With r2SCAN+rVV10, we obtain for (NH4)3CsSn4Cl12 (P1, no. 1) a volume per atom of 20 A^3/atom.